{"compound": "tetragonal La₂Ir₄ZnP₃", "space_group": "P4̄m2", "method": "r²SCAN", "closest Ir–P contact distance [Å]": 2.33, "closest Ir–Zn contact distance [Å]": 2.46, "closest La–Ir contact distance [Å]": 3.14}
{"compound": "rhombohedral MgPt₆Ga₈", "space_group": "R3̄", "method": "r²SCAN", "closest Pt–Ga contact distance [Å]": 2.50, "closest Mg–Pt contact distance [Å]": 2.68}
{"compound": "tetragonal CrZrNbO₆", "space_group": "P4₂nm", "method": "r2SCAN+U", "closest Nb–O contact distance [Å]": 1.97, "closest Cr–O contact distance [Å]": 1.99, "closest Zr–O contact distance [Å]": 2.07}
{"compound": "trigonal KNaIrCl₆", "space_group": "P3̄1c", "method": "r2SCAN+rVV10", "closest Ir–Cl contact distance [Å]": 2.33, "closest Na–Cl contact distance [Å]": 2.77, "closest K–Cl contact distance [Å]": 3.05}
{"compound": "rhombohedral CaCu₃Mn₃RuO₁₂", "space_group": "R3̄", "method": "r2SCAN+U", "closest Mn–O contact distance [Å]": 1.92, "closest Cu–O contact distance [Å]": 1.95, "closest Ru–O contact distance [Å]": 1.95, "closest Ca–O contact distance [Å]": 2.57}
{"compound": "trigonal ZrTi₂C₃", "space_group": "P3̄m1", "method": "r²SCAN", "closest Ti–C contact distance [Å]": 2.20, "closest Zr–C contact distance [Å]": 2.30}
{"compound": "Mg3Ga6Al", "space_group": "Immm", "method": "r²SCAN", "closest Ga–Al contact distance [Å]": 2.63, "distance between nearest gallium atoms [Å]": 2.70, "closest Mg–Ga contact distance [Å]": 2.83}
{"compound": "C14H11NO3", "space_group": "P21", "method": "r2SCAN+rVV10", "closest C–H contact distance [Å]": 1.08, "closest O–N contact distance [Å]": 1.22, "distance between nearest carbon atoms [Å]": 1.39, "closest C–O contact distance [Å]": 1.39}